First-principles data

optB86b-vdW on r²SCAN geometries predicts that vacancy-assisted Pt migration in TaSi2 (#180) (substitutional on the Si site, paired with V_Si) (remark: the same calculation in r2SCAN missed its lab check) has an extrinsic diffusion activation energy (fixed vacancy concentration) of 0.86 eV.
PBEsol on r²SCAN geometries gives vacancy-assisted Co migration in TiC (#225) (substitutional on the Ti site, paired with V_Ti) (remark: the same calculation in r2SCAN missed its lab check; an upper bound; a lower path may be missing) an extrinsic diffusion activation energy (fixed vacancy concentration) of 4.89 eV.
r²SCAN predicts that vacancy-assisted Zn migration in AlRu (#221) (substitutional on the Al site, paired with V_Al) (remark: this method missed its lab check; a structure wasn't relaxed in its final electronic state; an upper bound; the vacancy wasn't relaxed in its final electronic state) has an extrinsic diffusion activation energy (fixed vacancy concentration) of 3.21 eV.
PBEsol on r²SCAN geometries predicts that vacancy-assisted Al migration in MoP (#187) (substitutional on the Mo site, paired with V_Mo) (remark: the same calculation in r2SCAN missed its lab check; a structure wasn't relaxed in its final electronic state; a saddle isn't fully relaxed) has an extrinsic diffusion activation energy (fixed vacancy concentration) of 3.81 eV.
r²SCAN predicts that Ag migration by the vacancy mechanism in ZrN (Fm-3m) (on Zr's site, paired with a vacancy of Zr) (remark: this method missed its lab check) has an extrinsic diffusion activation energy (fixed vacancy concentration) of 3.35 eV.
r²SCAN predicts that Pd migration by the vacancy mechanism in TiAl3 (I4/mmm) (on Al's site, paired with a vacancy of Al) (remark: this method missed its lab check) has an extrinsic diffusion activation energy (fixed vacancy concentration) of 1.07 eV.
optB86b-vdW on r²SCAN geometries gives Ru migration by the vacancy mechanism in Al3Sc (Pm-3m) (on Al's site, paired with a vacancy of Al) (remark: the same calculation in r2SCAN missed its lab check) an extrinsic diffusion activation energy (fixed vacancy concentration) of 1.96 eV.
PBEsol on r²SCAN geometries predicts that vacancy-assisted Na migration in MoSi2 (#139) (substitutional on the Si site, paired with V_Si) (remark: the same calculation in r2SCAN missed its lab check; may not be converged with the cell's size) has an extrinsic diffusion activation energy (fixed vacancy concentration) of 1.02 eV.
RPBE on r²SCAN geometries gives vacancy-assisted Zn migration in AlTiN2 (#141) (atomically ordered alloy, impurity substituting for nitrogen and paired with a vacant nitrogen site) (remark: the same calculation in r2SCAN missed its lab check) an extrinsic diffusion activation energy (fixed vacancy concentration) of 2.23 eV.
r²SCAN gives vacancy-assisted Ge migration in Al2Cu (#140) (substitutional on the Al site, paired with V_Al) (remark: this method missed its lab check) an extrinsic diffusion activation energy (fixed vacancy concentration) of 0.59 eV.